First-principles data

Compound; Space group; Method; Remark; Alloy formation enthalpy from the Imm2 parent compounds Ga2SeTe2 and Ga2SeS2 [meV/atom]
Ga4Se2Te3S; P1; BLYP; doubtful: it includes the strain energy of another functional's geometry; 16.37